DFT results

PBE+D3(BJ) gives As3 Ga2 In1 in I-4m2 (remark: doubtful: the gap is so narrow that the bands may be crossed or inverted) a calculated min. direct gap of 0.033 eV.

PBE0@PBE gives AsI3 (arsenic triiodide) in R-3 (+2% uniaxial strain along [1-100]) a calculated min. direct gap of 3.539 eV.

DFT-r2SCAN predicts that ordered MgGe0.5Si0.5O3 in R3 has a calculated min. direct gap of 5.257 eV.

PBE+D3(BJ) predicts that ordered Mg0.5Zn0.5In2O4 in F-43m (on the lattice of ZnCdIn4O8) has a calculated min. direct gap of 1.305 eV.

GW (G0W0@PBE) predicts that PbSi2C3 in P3m1 has a calculated min. direct gap of 1.905 eV.

HSEsol predicts that Al2 As1 In1 P2 in P3m1 (+3.38% shear strain between [1-100] and [11-20]) has a calculated min. direct gap of 1.510 eV.

DFT-PBEsol gives BaSr3F8 in Pm-3m a calculated min. direct gap of 6.536 eV.

PBEsol+D3(BJ) gives Al1 As3 In2 in P3m1 (remark: doubtful: the gap is so narrow that the bands may be crossed or inverted) a calculated min. direct gap of 0.140 eV.

RPBE predicts that BaSrHf2O6 in P4/mmm (-0.8% biaxial strain in the (110) plane) has a calculated min. direct gap of 3.785 eV.

DFT-PBEsol gives BaPbO3 (barium metaplumbate) in Imma (+1% uniaxial strain along [100], other dimensions held) a calculated min. direct gap of 0.305 eV.

HSE06@PBE gives Ge2 Hf1 N4 O2 Si1 in P1 (+2% uniaxial strain along [010]) a calculated min. direct gap of 4.118 eV.

GW (G0W0@PBE) predicts that α-sodium aluminate in R-3m has a calculated min. direct gap of 7.348 eV.

WC gives Ag1 F1 O1 Sr1 in P4/nmm (at 2 GPa) a calculated min. direct gap of 0.420 eV.

DFT-PBE predicts that ordered CdS0.4Se0.4Te0.2 in I-4m2 (at 0.5 GPa) has a calculated min. direct gap of 0.549 eV.

rSCAN gives SrPdF4 in I4/mcm (on the lattice of BaPdF4) a calculated min. direct gap of 1.460 eV.

HSE06@PBE predicts that a 2D sheet of Mo1 Se1 Te1 (+3.6% biaxial strain in its plane) has a calculated min. direct gap of 1.347 eV.

DFT (LDA) gives Al1 Bi1 Se2 Te1 in R3m a calculated min. direct gap of 0.623 eV.

DFT-PBE predicts that vacancy-ordered double perovskite cesium tellurium chloride in Fm-3m (at 2 GPa) has a calculated min. direct gap of 2.581 eV.

LDA+U predicts that ordered Ge0.5Si0.5O2 in Cmmm has a calculated min. direct gap of 2.934 eV.

WC predicts that wurtzite zinc sulfide in P63mc (-0.8% biaxial strain in the (0001) plane) has a calculated min. direct gap of 2.335 eV. In the lab, unstrained ZnS (2H, P63mc) shows a band gap of 3.91 eV (2 K, gap at Gamma).

PBE0 gives rutile (titanium dioxide) (-3% biaxial strain in the (100) plane) a calculated min. direct gap of 4.348 eV. In experiments on unstrained TiO2 (rutile, P42/mnm), the smallest direct gap is 3.2 eV.

DFT-PBEsol gives ordered W0.25Mo0.75Se2 in Pmm2 a calculated min. direct gap of 1.156 eV.

HSE06@PBE predicts that 2H-aluminum nitride (+1% biaxial strain in the (0001) plane) has a calculated min. direct gap of 5.319 eV. As measured, unstrained AlN (wurtzite, P63mc) has a band gap of 6.3 eV (298 K).

DFT (LDA) gives Sn3GeO4 in Cm a calculated min. direct gap of 1.496 eV.